Computed values

Zr3AsSe3 in P63/m by r2SCAN meta-GGA → vF (rms) 2.34 10⁵ m/s, plasma frequency anisotropy ωp,max/ωp,min 1.76
Y2H3 in P42/mcm by anisotropic Eliashberg theory in r²SCAN → Tc (anisotropic Eliashberg, r2SCAN) 0.6 K